compound  space group  case  experimental value  theory  remark  calculated VBM–CBM gap [eV]
LiAgF4  P21/c  at 5 GPa  -  HSE06@PBE  -  3.75
CrNiSe2  P-3m1  +0.8% uniaxial strain along [1-100]  -  PBE  -  0.00
CsNbO3  Amm2  -  -  PBEsol  doubtful: it relaxed to a cell whose proportions differ from the given one's by over 8%  3.67
monoclinic In4AlSb2As3  No. 5  -  -  PBEsol  -  0.00
Cu4Zn4AsP3  P-43m  +3% biaxial strain in the (001) plane  -  PBE  -  0.00
monoclinic HfSnTe2Se2  No. 5  uniaxially strained by +1.5% along [100]  -  HSE06  -  1.04
cubic BaBF4I  No. 216  fixed SrBF4I cell  -  HSE06  -  6.28
cubic InN  -  -  band gap = 0.61 eV (zincblende, direct)  HSEsol  -  0.34
tetragonal AlPO4  No. 82  uniaxially strained by -1.2% along [110]  unstrained AlPO4 (phase not stated): optical gap = 8.1 eV  HSE06@PBE  -  7.59
KCuH2O2  C2  -  -  HSE06  -  4.10
orthorhombic ordered Hf0.5Zr0.5O2  No. 59  (001) in-plane biaxial strain of -0.75%  -  PBE0@PBE  -  7.06
trigonal Se  No. 154  -  band gap = 1.8 eV (298 K)  r2SCAN+rVV10  -  1.06
orthorhombic AlB3N4  No. 44  pressurized to 0.5 GPa  -  PBE+D3(BJ)  -  2.19
L12 TiRh3  -  fixed TiPd3 cell  unstrained TiRh3 (Pm-3m): band gap = 0 eV (a metal, no gap)  PBE  -  0.00
monoclinic HfMo2N3  No. 12  uniaxially strained by +0.8% along [010]  -  PBE  -  0.00
rhombohedral InAlO3  No. 155  -  -  PBE  -  2.32
MoO3  -  isolated sheet, +1% equibiaxial in-plane strain  -  PBEsol  -  1.83
quartz (SiO2)  No. 154  (10-10) in-plane biaxial strain of -1.2%  unstrained SiO2 (quartz, P3121): band gap = 9.0 eV (approximate)  HSE06@PBE  -  7.49
HfZrS4  P2/m  +4.5% shear strain between [010] and [100]  -  GW (G0W0@PBE)  -  1.50
TiSn2S3Se3  -  sheet, +1% uniaxial strain along a shortest lattice vector, other dimensions held  -  SCAN  -  0.36
orthorhombic VW3Si8  No. 71  -  -  PW91  -  0.00
monoclinic HfTi7Si7Ge  No. 6  +4.5% (001) biaxial strain, out-of-plane dimension fixed  -  r2SCAN  -  0.00
cubic HfSiO4  No. 216  -  HfSiO4 (amorphous): band gap = 6.0 eV  AM05  -  5.05
orthorhombic ZrSnO4  No. 30  -  -  revPBE  -  3.23